Calculated properties

Crystal	System	Theory	Result
pair of neutral Ti and Se atoms in vacuum	lowest electronic state found, positive if the Se end is positive	scalar-relativistic r2SCAN	dipole moment at R = 0.25 Å 2.44 D; dipole moment at R = 0.3 Å 0.85 D; dipole moment at R = 0.35 Å 0.11 D; dipole moment at R = 0.4 Å -1.83 D; dipole moment at R = 0.45 Å -3.67 D; dipole moment at R = 0.5 Å -3.93 D
gaseous InI	name: indium monoiodide	ωB97M-V without VV10//ωB97X-D3(BJ)	dipole moment μ 3.19 D
gaseous InMe3(PH3)	name: trimethyl(phosphine)indium	ωB97M-V without VV10//ωB97X-D3(BJ)	dipole moment μ 3.07 D
gaseous Hf(NMe2)3(OMe)	name: tris(dimethylamido)(methoxo)hafnium	ωB97M-V without VV10//ωB97X-D3(BJ)	dipole moment μ 0.37 D
gaseous Pt(EtCp)2	-	PBE0-D3(BJ)	μ 0.39 D; ε_HOMO -4.98 eV; calculated HOMO-LUMO energy gap 3.48 eV; ZPE 734.3 kJ/mol; S°_298 522 J/(mol K); calculated harmonic wavenumber of the strongest IR absorption band 3127 cm⁻¹
gaseous WH2F4	name: tetrafluorodihydridotungsten	ωB97M-V without VV10//ωB97X-D3(BJ)	dipole moment μ 0.95 D
gaseous SiH3OC(CF3)(CHC(CF3)(O))	-	PBE0-D3(BJ)	molecular dipole moment 0.82 D; ε_HOMO -8.46 eV; calculated HOMO–LUMO energy gap 5.50 eV; zero-point energy 244.7 kJ/mol; absolute entropy at 298 K and standard pressure 498 J/(mol K)
gaseous NbF5(OH2)	-	PBE0-D3(BJ)	μ 3.90 D; ε_HOMO -11.35 eV; calculated HOMO-LUMO energy gap 8.63 eV; ZPE 96.6 kJ/mol; S°_298 405 J/(mol K); calculated harmonic wavenumber of the strongest IR absorption band 705 cm⁻¹
gaseous GeCl3(OCH2CF3)	-	PBE0-D3(BJ)	μ 1.64 D; ε_HOMO -9.40 eV; calculated HOMO-LUMO energy gap 7.27 eV; ZPE 137.6 kJ/mol; S°_298 466 J/(mol K); calculated harmonic wavenumber of the strongest IR absorption band 1195 cm⁻¹
gaseous Ti(SiH2Cl)CpCl2	-	ωB97X-D3(BJ)	μ 4.29 D
gaseous Fe(C4H6)(CO)3	name: (butadiene)tricarbonyliron	ωB97M-V without VV10//ωB97X-D3(BJ)	dipole moment μ 1.69 D
gaseous Si(vinyl)	name: vinylsilicon	ωB97M-V without VV10//ωB97X-D3(BJ)	dipole moment μ 0.38 D
gaseous Ir(hfac)(C2H4)2	hfac: hexafluoroacetylacetonato	PBE0-D3(BJ)	μ 1.23 D; ε_HOMO -6.44 eV; calculated HOMO-LUMO energy gap 3.53 eV; ZPE 467.5 kJ/mol; S°_298 574 J/(mol K); calculated harmonic wavenumber of the strongest IR absorption band 1241 cm⁻¹
gaseous AlCl3(NMe3)	-	PBE0-D3(BJ)	μ 6.62 D; ε_HOMO -8.42 eV; calculated HOMO-LUMO energy gap 7.86 eV; ZPE 339.6 kJ/mol; S°_298 427 J/(mol K); calculated harmonic wavenumber of the strongest IR absorption band 557 cm⁻¹
gaseous SnCl2(PMe3)	name: dichloro(trimethylphosphine)tin	ωB97M-V without VV10//ωB97X-D3(BJ)	dipole moment μ 6.62 D
gaseous [LiBr]2	-	PBE0-D3(BJ)	μ 0.01 D; ε_HOMO -7.60 eV; calculated HOMO-LUMO energy gap 6.66 eV; ZPE 11.5 kJ/mol; S°_298 316 J/(mol K); calculated harmonic wavenumber of the strongest IR absorption band 479 cm⁻¹
gaseous pyrazine	-	ωB97M-V without VV10//ωB97X-D3(BJ)	dipole moment μ 0.00 D; α_iso (static, electronic) 8.73 Å^3
gaseous [LuBr3]2	-	PBE0-D3(BJ)	μ 0.02 D; ε_HOMO -8.57 eV; calculated HOMO-LUMO energy gap 5.74 eV; ZPE 12.2 kJ/mol; S°_298 569 J/(mol K); calculated harmonic wavenumber of the strongest IR absorption band 253 cm⁻¹
gaseous CFBr	name: bromofluoromethylene	ωB97M-V without VV10//ωB97X-D3(BJ)	dipole moment μ 0.69 D; α_iso (static, electronic) 5.68 Å^3
pair of neutral Zn and As atoms in vacuum	lowest electronic state found, positive if the As end is positive	scalar-relativistic r2SCAN	dipole moment at R = 1.2 Å -0.64 D; dipole moment at R = 1.3 Å -1.07 D; dipole moment at R = 1.4 Å -1.46 D; dipole moment at R = 1.5 Å -1.80 D; dipole moment at R = 1.6 Å -2.11 D; dipole moment at R = 1.8 Å -2.61 D
pair of neutral C and Cd atoms in vacuum	lowest electronic state found, positive if the Cd end is positive	scalar-relativistic r2SCAN	dipole moment at R = 1.6 Å 2.30 D; dipole moment at R = 1.8 Å 2.57 D; dipole moment at R = 2 Å 2.79 D
pair of neutral Ar and Pd atoms in vacuum	lowest electronic state found, positive if the Pd end is positive	scalar-relativistic r2SCAN	dipole moment at R = 2 Å 0.18 D; dipole moment at R = 2.2 Å -0.13 D; dipole moment at R = 2.4 Å -0.29 D
gaseous PH	name: phosphorus monohydride	ωB97M-V without VV10//ωB97X-D3(BJ)	dipole moment μ 0.37 D
pair of neutral Be and V atoms in vacuum	lowest electronic state found, positive if the V end is positive	scalar-relativistic r2SCAN	dipole moment at R = 0.3 Å 2.09 D; dipole moment at R = 0.35 Å 2.04 D; dipole moment at R = 0.4 Å 2.04 D; dipole moment at R = 0.45 Å 2.07 D; dipole moment at R = 0.5 Å 2.18 D; dipole moment at R = 0.6 Å 2.60 D
pair of neutral H and Pt atoms in vacuum	lowest electronic state found, positive if the Pt end is positive	scalar-relativistic r2SCAN	dipole moment at R = 0.7 Å 0.58 D; dipole moment at R = 0.8 Å 0.66 D; dipole moment at R = 0.9 Å 0.75 D; dipole moment at R = 1 Å 0.83 D; dipole moment at R = 1.1 Å 0.91 D; dipole moment at R = 1.2 Å 0.97 D
gaseous SnCl2(NEt2)	name: dichloro(diethylamido)tin	ωB97M-V without VV10//ωB97X-D3(BJ)	dipole moment μ 6.27 D
gaseous SnCl2(NH2Me)	-	PBE0-D3(BJ)	μ 5.79 D; ε_HOMO -7.12 eV; calculated HOMO-LUMO energy gap 5.81 eV; ZPE 182.5 kJ/mol; S°_298 396 J/(mol K); calculated harmonic wavenumber of the strongest IR absorption band 307 cm⁻¹
gaseous Ru(PhEt)(chd)	PhEt: ethylbenzene, chd: 1,3-cyclohexadiene	ωB97X-D3(BJ)	μ 2.20 D
gaseous Ti(iPr)Cl3	-	PBE0-D3(BJ)	μ 2.52 D; ε_HOMO -7.83 eV; calculated HOMO-LUMO energy gap 4.96 eV; ZPE 252.7 kJ/mol; S°_298 439 J/(mol K); calculated harmonic wavenumber of the strongest IR absorption band 499 cm⁻¹
an isolated pair of neutral Sr and Y atoms	lowest electronic state found, positive if the Y end is positive	scalar-relativistic r2SCAN	dipole moment at R = 1.3 Å -0.09 D; dipole moment at R = 1.4 Å -0.17 D; dipole moment at R = 1.5 Å -0.30 D; dipole moment at R = 1.6 Å -0.51 D; dipole moment at R = 1.8 Å -0.95 D; dipole moment at R = 2 Å -1.34 D
gaseous Ga2(C7H10NO)2(Me)4 (C7H10NO has SMILES [O-]N=C1CC2CCC1C2)	from the crystal with space group C2/c, 2 formula units per primitive cell	rev-vdW-DF2	μ 0.00 D; mean Ga–O bond distance 1.943 Å; mean Ga–N bond distance 2.064 Å; mean Ga–C bond distance 1.972 Å
gaseous PEt3	-	PBE0-D3(BJ)	μ 1.33 D; ε_HOMO -6.24 eV; calculated HOMO-LUMO energy gap 6.11 eV; ZPE 522.0 kJ/mol; S°_298 410 J/(mol K); calculated harmonic wavenumber of the strongest IR absorption band 3120 cm⁻¹